Simulation summary

La6LuGaO [F-43m]
functional: rMS-RPBEl
density of states within about 0.2 eV of the Fermi level: 1.186 states/eV per atom

CoNiP [No. 129], +1.5% biaxial strain in the (100) plane
functional: GGA-PBEsol
remark: doubtful: the average over energy may be far from the value at the Fermi level itself, and can even change the other way
density of states within about 0.2 eV of the Fermi level: 0.219 states/eV per atom

TiRuNiSi3 [No. 160]
functional: GGA-PBEsol
density of states within about 0.2 eV of the Fermi level: 0.447 states/eV per atom

purple plague (AuAl2) [No. 225], -1% uniaxial strain along [110]
functional: r²SCAN
density of states within about 0.2 eV of the Fermi level: 0.293 states/eV per atom
mean Fermi velocity: 11.18 10⁵ m/s
energy relative to the unstrained cell: 0.478 meV/atom
uniaxial stress, positive in tension: -0.986 GPa

HfNi2Al5 [No. 139]
functional: AM05
density of states within about 0.2 eV of the Fermi level: 0.302 states/eV per atom

CaCoNiGe2 [No. 119], -3% biaxial strain in the (001) plane, other dimensions held
functional: LDA
density of states within about 0.2 eV of the Fermi level: 0.693 states/eV per atom
largest spin moment on one atom: 0.000 μB
energy relative to the unstrained cell: 21.56 meV/atom
mean in-plane stress, positive in tension: -8.261 GPa

Pb2Hg3Se2Te3 [C2/m]
functional: r²SCAN
density of states within about 0.2 eV of the Fermi level: 0.125 states/eV per atom

BaAg2Pd [No. 63], -0.8% biaxial strain in the (100) plane
functional: r²SCAN
density of states within about 0.2 eV of the Fermi level: 0.358 states/eV per atom
energy relative to the unstrained cell: 0.725 meV/atom
mean in-plane stress, positive in tension: -0.421 GPa

WIr2Co [No. 38]
functional: HSE06
density of states within about 0.2 eV of the Fermi level: 0.276 states/eV per atom
spin polarisation near the Fermi level: 31.34 %
largest spin moment on one atom: 2.014 μB

CaSrZn2Sn2 [No. 164], on the lattice of BaSrZn2Sn2
functional: vdW-DF3-opt2
density of states within about 0.2 eV of the Fermi level: 0.308 states/eV per atom

Sc6MgZnN2 [No. 155]
functional: LDA
remark: doubtful: the average over energy may be far from the value at the Fermi level itself, and can even change the other way
density of states within about 0.2 eV of the Fermi level: 1.018 states/eV per atom

W3Pt2 [No. 194]
functional: GGA-PBEsol
density of states within about 0.2 eV of the Fermi level: 1.184 states/eV per atom

Pd5Al [P4/mmm]
functional: r²SCAN
density of states within about 0.2 eV of the Fermi level: 1.095 states/eV per atom

cobalt monoboride [No. 141]
functional: r²SCAN
density of states within about 0.2 eV of the Fermi level: 0.628 states/eV per atom

Ag5SnSb [No. 123]
functional: vdW-DF-cx
density of states within about 0.2 eV of the Fermi level: 0.294 states/eV per atom

Hg4Ag [I4/m]
functional: WC
density of states within about 0.2 eV of the Fermi level: 0.300 states/eV per atom

TaMo8 [I4/mmm], +1.5% biaxial strain in the (100) plane
functional: r²SCAN
density of states within about 0.2 eV of the Fermi level: 0.524 states/eV per atom
energy relative to the unstrained cell: 10.81 meV/atom
mean in-plane stress, positive in tension: 7.460 GPa

AlB2-type tantalum diboride [No. 191]
functional: r²SCAN+rVV10
density of states within about 0.2 eV of the Fermi level: 0.321 states/eV per atom
mean Fermi velocity: 9.129 10⁵ m/s

UCo4Sn [No. 216]
functional: optB88-vdW
density of states within about 0.2 eV of the Fermi level: 1.261 states/eV per atom

K3OsS4 [No. 139]
functional: GGA-PBEsol
density of states within about 0.2 eV of the Fermi level: 0.698 states/eV per atom
spin polarisation near the Fermi level: 28.88 %
largest spin moment on one atom: 0.408 μB

TiPt3 [Pmmn], on the lattice of TiNi3
functional: GGA-PBEsol
density of states within about 0.2 eV of the Fermi level: 0.374 states/eV per atom

Hf3Ir [No. 223]
functional: GGA-PBEsol
density of states within about 0.2 eV of the Fermi level: 1.137 states/eV per atom

SrAg2AlSe4 [No. 23]
functional: GGA-PBEsol
density of states within about 0.2 eV of the Fermi level: 0.309 states/eV per atom

infinite-layer SrCuO2, at 8 GPa
functional: r²SCAN+rVV10
density of states within about 0.2 eV of the Fermi level: 0.168 states/eV per atom
mean Fermi velocity: 7.029 10⁵ m/s